{"compound": "diniobium carbide (Nb2C)", "space_group": "Pnnm", "method": "r2SCAN meta-GGA", "computed band gap [eV]": 0.00, "experimental value": "NbC0.5 (alloy, orthorhombic): band gap = 0 eV (a metal, no gap)"}
{"compound": "C20H16MnN6O10", "space_group": "P-1", "method": "HSE06 hybrid DFT", "computed band gap [eV]": 3.45}